Compound; System; Functional; Remark; Net spin on all the In atoms [electrons]; Net spin on all the O atoms [electrons]
bixbyite indium oxide; In vacancy (V_In), charge state +1, S = 1, In site with 6 O neighbors at 2.19 Å on average, approximate C1 symmetry; HSE06; "a lower, rearranged state exists; the state is in doubt"; -0.02; 2.02